## reaction Ir(Me-amd)(CO)2* → Ir(Me-amd)(CO)* + CO* on Ir(111) precovered with 5.6 CO per nm², 1.61 nm² cell, Me-amd: N,N'-dimethylacetamidinate
rev-vdW-DF2 results
remark: this method missed its lab check on clean surfaces' barriers; the barrier may be too high, as the path starts above the reactants' lowest state
transition-state energy relative to the adsorbed reactant: 0.33 eV
energy of the activated complex relative to the reactant in the gas phase: -2.23 eV
ETS(covered) − ETS(clean), both relative to the gas phase: 1.09 eV

## reaction chd* → cyclo[CH2CHCHCHCHCH]* + H* on Rh(111) precovered with 1.9 (Cp) per nm², 1.57 nm² cell, chd: 1,3-cyclohexadiene
rev-vdW-DF2 results
remark: this method missed its lab check on clean surfaces' barriers
transition-state energy relative to the adsorbed reactant: 0.35 eV